crystal	symmetry	system	theory	result
T2-MgAl2C2	P-3m1	(10-11) face, 5.2 Å slab	r2SCAN	mean distance to the closest neighbouring atom 2.059 Å; z_max − z_min of the slab's atomic positions 3.875 Å; shortest nearest-neighbor distance 1.952 Å
α-tungsten monoboride	I41/amd	substitutional tantalum impurity at the tungsten site, dopant: Ta, 25%	LDA	cell parameter a 3.113 Å; lattice parameter c 16.95 Å; doped-site bond distance d_avg, averaged over the 7 nearest neighbours 2.358 Å; relative change in volume per atom 1.821 %